First-principles data

[r2SCAN+SOC] trigonal PtB in P-3m1: computed VBM–CBM gap = 0.00 eV